Calculated properties

BaO6Ru2Sr [Fm-3m] by DFT-PBE (remark: doubtful) -> total magnetic moment per atom 0.35 Bohr magnetons per atom
CoFeNi2 [Pmm2], +2.4% biaxial strain in the (010) plane, other dimensions held by DFT-PBEsol -> total magnetic moment per atom 1.40 Bohr magnetons per atom
EuSiZn [Immm] by DFT-PBEsol -> total magnetic moment per atom 2.32 Bohr magnetons per atom
CrGe2O8Sr2 [P4bm] by PBE+U -> total magnetic moment per atom 0.15 Bohr magnetons per atom
CrAlO2Cl2 [Pmm2] by LDA (VWN) -> total magnetic moment per atom 0.50 Bohr magnetons per atom
Fe3Cu [Cmmm] by WC -> total magnetic moment per atom 1.80 Bohr magnetons per atom
PdFeTe2Se2 [P2/m] by DFT (LDA) -> total magnetic moment per atom 0.17 Bohr magnetons per atom
CrPSe4, 2D sheet by rSCAN -> total magnetic moment per atom 0.50 Bohr magnetons per atom
ordered Ni3Ga0.5Al0.5 [P4/mmm], +2% biaxial strain in the (001) plane, other dimensions held by DFT-PBEsol -> total magnetic moment per atom 0.18 Bohr magnetons per atom
Cl6Cs2PbV [Fm-3m] by revPBE -> total magnetic moment per atom 0.30 Bohr magnetons per atom
SnNiPF [P4/mmm], at 12 GPa by LDA (VWN) -> total magnetic moment per atom 0.16 Bohr magnetons per atom
BeCsF6Ni [Imma] by DFT-r2SCAN -> total magnetic moment per atom 0.00 Bohr magnetons per atom